Na2Si2O5 in the amorphous state, reaction Na-O + H2 → Na-H + H-O of one molecule with one Na-O bond, for cleavage of one typical Na–O bond of length 2.24 Å, Na center bound to 5 O, departing O bound to 1 Si and 3 Na, angles at O of 86°, 116° and 120° to the bond by PBE0-D3(BJ) on r2SCAN+rVV10 geometries (remark: barely checked against measurements; a learned potential made the glass; other bonds change too; probably about 0.2 eV too low, to judge by coupled cluster on molecules; the search is unsure in glasses with a metal; the attacked bond doesn't fully break) => transition-state energy above the molecule's lowest state beside the bond 0.80 eV
Si40O70 model of amorphous SiOₓ with x = 1.75, reaction Si-O + HCl → Si-Cl + H-O of one molecule with one Si-O bond, one representative site, d(Si–O) = 1.63 Å, ∠Si–O–Si = 137°, attacked Si bound to 4 O, leaving O to 2 Si by PBE0-D3(BJ) on r2SCAN+rVV10 geometries (remark: the glass is a bond-switching model) => theoretical band gap Eg at Γ of the pristine host (no molecule present) 6.54 eV, theoretical Eg(Γ) of the cell in the reactant complex 6.54 eV, theoretical supercell bandgap at the Γ point in the transition state 6.53 eV, theoretical supercell band gap at Γ in the product state 6.51 eV
hexagonal NbB2 [No. 191], vacancy-assisted Mn migration, Nb-site substitutional–vacancy pair, vacancy also on the Nb site by optB86b-vdW on r2SCAN geometries (remark: not checked against measurements) => vacancy–solute binding energy, positive for attraction 0.00 eV
InGaZnO4, recoiling O atom, layered, Ga/Zn-ordered structure, axes b < a < c, bonded to 2 Ga and 2 Zn, 182-atom cell at 0 K, kicked along [0.73 1 0.09], 38° from pointing at a bonded neighbour, on a line that passes 0.5 Å from the O atom 3.2 Å ahead by r2SCAN molecular dynamics => maximum kinetic energy of any atom other than the PKA at a recoil energy of 11.9 eV 1.4 eV, maximum kinetic energy of any atom other than the PKA at a recoil energy of 14.3 eV 1.5 eV, maximum kinetic energy of any atom other than the PKA at a recoil energy of 17.2 eV 1.8 eV
monoclinic HfO2 (-111) surface, originally unterminated, in which S replaces O at 3.1 per square nanometre, recoil ejection of HfS from the surface, HfS (bridging ligands included) given a 17.27 eV kick normal to and out of the surface, 4 Hf-O, 1 Hf-S and 1 S-Hf bonds to the surface, Hf lying 1.48 Å below the top atom, 1.31 nm² lateral cell, 0 K, one MD run by r2SCAN molecular dynamics (remark: may be off, as the trajectory didn't conserve energy well) => ΔE_pot(t = 140.83 fs) 12.45 eV, ΔE_pot(t = 182.83 fs) 13.78 eV, ΔE_pot(t = 245.82 fs) 13.43 eV, ΔE_pot(t = 314.82 fs) 13.77 eV
Hf0.5Zr0.5O2:Mg (Pca2₁, 6.25% cation-site substitution, 3.12% of O sites vacant for charge balance), (111) thin film, in-plane biaxial strain 0%, one Hf15Zr15Mg2O62 quasirandom supercell, homogeneous ferroelectric switching along the Pbcm path in which O²⁻ penetrates the cation planes by r2SCAN+rVV10 => mean anion shift relative to the cation sublattice 0.748 Å, effective charge per anion over the polarization reversal path -2.00 e
amorphous Ga-Zn-O with Ga:Zn = 1:5, Ga atom (neighbours O at 1.80, 1.85, 1.88 and 1.90 Å; nearest metal Zn at 3.07 Å; 2.41 Å from the defect) at interstitial H (charge +1; as a hydroxyl; nearest metals Ga at 2.4 Å, Zn at 2.4 Å, Zn at 2.5 Å, Ga at 2.6 Å and Zn at 2.7 Å) by LAK ΔSCF on r2SCAN geometries (remark: not checked against measurements; a learned potential made the glass; without the cell's charged background, about 0.2 eV higher per unit of positive charge) => EB(Ga 2p) − ⟨EB(Ga 2p, defect-free film)⟩ 0.36 eV
alpha-GaN, vacancy on the N sublattice neighboring a substitutional Sc impurity at the Ga site (V_N–Sc_Ga), charge -1, spin 1, about Cs symmetry, nucleus: Ga with 4 N at 1.94 to 1.95 Å, 5.08 Å from the atom with the most spin by hybrid DFT (HSE06) (remark: the ground state is unsure; the isotropic part lacks core polarization) => ⁶⁹Ga A-tensor eigenvalue of least magnitude 36.2 MHz, intermediate-magnitude principal value of the ⁶⁹Ga hyperfine tensor 36.3 MHz, largest-magnitude principal value of the ⁶⁹Ga hyperfine tensor 43.6 MHz
Si vacancy near the 4H-SiC/nitrided SiO2 interface, polar faces, 1.3 Å into the 4H-SiC from interface 2, the C face, (000-1), of 4H-SiC against nitrided SiO2, at a site bonded to 2 C + 2 N by hybrid DFT (HSE06) (remark: one site in one model; shallow levels aren't counted; the defect moves or rebonds away from this site; includes a wider rearrangement of the stack) => stable charge state at the VBM of 4H-SiC 2 e, thermodynamically stable charge state with the Fermi level at the 4H-SiC CBM -2 e
KNbO3 crystallized in a perovskite lattice, (111)-oriented film under -2% biaxial strain, space group R3m, pseudocubic setting with a ≤ b ≤ c by r2SCAN+rVV10 (remark: not checked against measurements) => average polar displacement of Nb along a 0.096 Å, polar displacement parallel to b averaged over niobium sites 0.096 Å, mean Nb polar displacement ⟨uc⟩ 0.096 Å
amorphous In-Zn oxide (In:Zn = 1:2), O atom (bonded to 1 In and 3 Zn; 3.23 Å from the defect) at an O vacancy (charge 0; the missing O was bonded to 1 In and 3 Zn; nearest metals Zn at 1.5 Å, Zn at 1.7 Å, Zn at 1.8 Å, In at 2.8 Å and In at 2.9 Å) by LAK on r2SCAN geometries (remark: such values missed their lab check; a learned potential made the glass) => NQCC C_Q for ¹⁷O 2.49 MHz
bare W(110) surface, intact adsorbed HfCp(NMe2)3, adsorbate coverage of 0.88 per nm² by r2SCAN on r2SCAN+rVV10 geometries (remark: partly dissociated, with a bond stretched by over 18%) => work function with the adsorbate present 3.54 eV
Ge4SeS3 [P-1], Cd on Ge's site, an ordered alloy, on the 2i site with 3 S neighbours at a mean 2.44 Å by r2SCAN+rVV10 (remark: this charge state isn't settled) => d_min(Cd–S), q = -2 2.65 Å, cadmium displacement from the lattice site in the -2 charge state 0.36 Å
cubic Ni3Si [No. 221], vacancy-assisted Zr migration, Ni-site substitutional–vacancy pair, vacancy also on the Ni site by RPBE on r2SCAN geometries (remark: not checked against measurements; activation energies built on it missed their lab check) => migration barrier in all three dimensions 1.11 eV, highest transition-state energy among the impurity hops, referenced to the ground-state impurity–vacancy complex 1.11 eV
a shorted capacitor of tetragonal (P4mm) BaTiO3 (001) between Pt(001) electrodes, 17 cation planes thick, ending in BaO, fcc Pt strained to fit the film, abrupt single-domain model, with Sr in place of all the outermost cations at its top interface, polarized away from the top interface, planes counted from the interface that the polarization points away from by r2SCAN+rVV10 (remark: not checked against measurements) => average Bader charge of the cations in cation plane 13 1.56 e, average Bader charge of the cations in cation plane 14 2.28 e, average Bader charge of the cations in cation plane 15 1.57 e, average Bader charge of the cations in cation plane 16 2.27 e, average Bader charge of the cations in cation plane 17 1.54 e
abstraction reaction SiCl(CH3)3 + CH3 → SiCl(CH2)(CH3)2 + CH4 in the gas phase by ωB97X-D3(BJ) => length of the reacting C–H bond in the first reactant 1.10 Å, Mayer bond index for the C-H bond that reacts in the first reactant 0.93, q_Hirshfeld(C) at the reaction site in the first reactant -0.24 e
pristine Al(111) after an uptake of 4.8 Br atoms nm⁻², recoil ejection of Br from the surface, kick along the outward normal to the Br atom, which has 1 Br-Al bond to the surface and is outermost, 0.83 nm² cell at 0 K, one trajectory after a recoil of 3.912 eV, the departing fragment being the kicked atoms with any ligands that hung on them, less any that have broken away by r2SCAN molecular dynamics => normal kinetic energy of the departing fragment at 194 fs 0.39 eV, normal kinetic energy of the departing fragment at 271.92 fs 0.14 eV
Si–H bond scission in SiH2(OH)-H by F⁻(aq), associative alternative to the lowest reaction path identified, at 1 M etchant with 3 more explicit waters by ωB97M-V/SMD//B3LYP-D4 (remark: this method missed its lab check) => maximum Gibbs energy rise from the reactants or any minimum to a later transition state at 25 °C 87.7 kJ mol⁻¹
GaN(0001) surface with hydrogen adatoms, neutral Sb atom on N's site, fractional H surface coverage 0.75, slab supercell with 1.05 nm² surface area per side by r2SCAN+rVV10 (remark: this method missed its lab check; includes a rearrangement of the surface) => fourth-layer segregation energy, referenced to the sixth layer, negative if favourable -0.56 eV
the product complex of the gas-phase ligand exchange Ta(CH3)2I3 + Al(CH3)3 → Ta(CH3)3I2 + Al(CH3)2I, singlet by ωB97X-D3(BJ) => r(Ta–I) of the scissile bond 2.99 Å, MBO of the Ta–I bond that breaks in the reaction 0.57, r(Al–C) of the scissile bond 3.77 Å, MBO of the Al–C bond that breaks in the reaction 0.00, Ta–C separation for the bond created by the reaction 2.15 Å, MBO of the Ta–C bond that forms in the reaction 1.17
the reaction Mo((CH3)3CN)2Cl2* → Mo(CH3C(CH2)(CH3)N)((CH3)3CN)Cl2* + H* on Mo(110) precovered with 3.4 C2H5 per nm², 1.75 nm² cell by harmonic transition-state theory on RPBE//rev-vdW-DF2 (remark: it may split as it lands; may be too fast, as any rise to the separated fragments isn't counted) => log10 of the forward rate constant in s⁻¹ at 200 °C -1.0, log10 of the forward rate constant in s⁻¹ at 300 °C 1.3, log10 of the forward rate constant in s⁻¹ at 400 °C 3.0
the gas-phase oxidative addition Ni(CO)3 + HF → NiHF(CO)3 by ωB97M-V//ωB97X-D3(BJ) (remark: this method missed its lab check on activation energies) => enthalpy barrier at 298 K with respect to the free reactants on the singlet potential energy surface 152.4 kJ mol⁻¹
rutile cell of 16 TiO2 formula units in which 2 Ga and 1 W occupy Ti sites, energetically lowest arrangement found, zero-stress geometry, Fmm2, a_rutile ≤ b_rutile (ideal rutile cell) by DFT-LDA (remark: the same calculation in PBEsol on the r2SCAN+rVV10 structure missed its lab check) => high-frequency dielectric constant along a 6.88, high-frequency relative permittivity ε∞ in the b direction 6.88, optical permittivity ε∞ along c 8.12
thermal ALD of CuAl2 on Al/Cu-terminated θ-CuAl2(101) from Cu(hfac)2, then AlH(CH3)2, doses: 10 Pa for 2 s then 100 Pa for 10 s, with 5 s purges, hfac: hexafluoroacetylacetonate by a mean-field microkinetic model on RPBE//rev-vdW-DF2 (worse than guessing on published processes) (remark: this model missed its lab check; the precursor already loosens a ligand as it lands; the model has no sink for the precursor's carbon, so any that stays limits growth; saturation is unsure, as dense layers rebuild the surface; the cycles deposit an excess of the co-reactant's metal, with solid Al2O3 favoured; the co-reactant alone keeps depositing its own metal) => net growth per cycle (GPC) of Al at 400 °C 7800 atoms/nm², net growth per cycle (GPC) of Cu at 400 °C 0.0094 atoms/nm²
monoclinic ZrO2 [No. 14], vacancy on the O sublattice neighboring a substitutional Ga impurity at the Zr site (V_O–Ga_Zr), charge 0, spin 1/2, on the O site with 3 Zr at a mean 2.09 Å, about C1 symmetry, nucleus: Zr with 7 O at 2.06 to 2.29 Å, 3.4 Å from the atom with the most spin by hybrid DFT (HSE06) (remark: hardly checked against measurements for such a metal; this charge is never the stable one; much of the isotropic part may be the PAW potential's error; the isotropic part is numerically unsure by about 3 MHz; the orbital term is left out, and may be large; the isotropic part lacks core polarization) => ⁹¹Zr Fermi contact term A_iso -9.69 MHz
CH2NC* → CH2* + CN* on Ni/Si-terminated NiSi(111) by r2SCAN+rVV10//rev-vdW-DF2 (remark: not checked against measurements) => reaction energy for separately adsorbed reactants and products -0.40 eV
the aqueous cleavage of the Si-Ge bond of Si(OH)3-GeH3 (a cluster model of SiGe) by water (helped by NH3), 3 further explicit waters, etchant at 1 mol/L, associative path by r2SCAN-D4/SMD//B3LYP-D4 (remark: this method missed its lab check; the change with temperature is unreliable; ωB97M-V's barriers for Ge and SiGe are far above those from measured etch rates) => log10 of the Eyring rate constant per bond (s⁻¹) at 80 °C and 1 M etchant 2.7
reaction of acetylacetonate (acac*) with HI* to form Hacac* and I* on the Cu(111) surface, Hacac: acetylacetone (enol), acac: acetylacetonate by r2SCAN+rVV10//rev-vdW-DF2 (remark: the same calculation in rev-vdW-DF2 missed its lab check; no saddle, as the path falls straight to the products; the top lies below the separated reactants or products) => top of the proposed energy profile, referenced to the individually adsorbed reactants -0.20 eV
tetragonal Ti2N [No. 136], substitutional Hf impurity at the Ti site (Hf_Ti), chemical potentials bounded by the elemental phases or spontaneous vacancy formation, competing compounds not considered by DFT (r2SCAN) (remark: not checked against measurements) => heat of solution of bulk hafnium at the Ti-rich limit 0.48 eV, heat of solution of bulk hafnium at the N-rich limit -1.73 eV
an extra Ir atom in amorphous In2O3, charge -1, mean over cells by DFT (r2SCAN) (remark: a learned potential made the glass) => Bader charge of Ir in the initial-state minimum before the hop 0.47 e, N↑ − N↓ in the initial state of migration 0.0 μ_B, nearest-neighbor distance of Ir in the initial state of migration 2.00 Å, deformation energy of the glass, initial site of the hop 2.37 eV
amorphous multicomponent oxide with In, Ga and Zn cations in a mole ratio of 2:1:3, O atom (bonded to 4 Zn; 2.97 Å from the defect) at an O vacancy holding one H (charge +1; as H on metal; the missing O was bonded to 1 In and 2 Zn; nearest metals Zn at 1.8 Å, In at 2.0 Å, Zn at 2.6 Å, Zn at 3.4 Å and Zn at 3.4 Å) by DFT (r2SCAN) (remark: not checked against measurements; a learned potential made the glass; without the cell's charged background, about 0.2 eV higher per unit of positive charge; with the core hole its sign may differ) => initial-state oxygen 1s core-electron binding energy minus its mean value in the film without defects 0.18 eV, defect-induced initial-state shift in the O 1s binding energy of the same atom 0.23 eV
CH3CH2I on ruthenium(0001) with a chd precoverage of 1.9 per nm², 1.59 nm² cell, chd: 1,3-cyclohexadiene by RPBE//rev-vdW-DF2 (remark: the same calculation in rev-vdW-DF2 missed its lab check on clean surfaces; the clean surface's cell may differ in width) => ΔE_ads relative to the clean surface (positive = weaker adsorption) 0.42 eV